rev-vdW-DF2 run on MeCp adsorbed on Pt(111) finished: q_Bader(ads) = 0.19 e, ΔΦ upon adsorption (1 adsorbate per 1.29 nm²) = -1.15 eV, largest harmonic frequency of the adsorbed species = 3096 cm-1
rev-vdW-DF2 run on SiHCH₃ on Ni-terminated δ-Ni₂Si(100), axes b < a < c finished: q_Bader(ads) = 0.31 e, ΔΦ upon adsorption (1 adsorbate per 1.05 nm²) = -0.27 eV, largest harmonic frequency of the adsorbed species = 3034 cm-1